Mg2HfS3O [Cm] / r2SCAN+D3(BJ) / εs: 12.0
bismuth oxysulfide (Bi2O2S) [P-3m1], +1% biaxial strain parallel to (0001) / HSE06 / computed minimum direct band gap: 2.794 eV / E(ε) − E(0): 1.805 meV atom⁻¹ / direction-averaged in-plane stress σip (positive for tension): 1.469 GPa
YZrCu2Ge2 [P-6m2] / r2SCAN / lowest zone-center optical phonon frequency (negative if imaginary): 111.9 cm^-1
W2TaMo3 [P4mm] / HSE06 (remark: without LO-TO splitting) / highest-frequency Γ mode without LO–TO splitting: 285 cm^-1